At the PET-OMATPES scaled to r²SCAN, in a cluster expansion on structures that the potential relaxed and DFT didn't level, L10 FeNi (pair: Fe Ni) shows a disordering temperature T_dis (DFT-scaled MLIP-CE) of 1070 K, an onset temperature of the fully disordered phase (DFT-scaled ML-potential cluster expansion) of 1120 K, a degree of antisite disorder at T = 1000 K from an ML-potential cluster expansion rescaled to DFT of 12.2 % and an E_ord (MLIP-CE, scaled to DFT) of 65 meV per atom.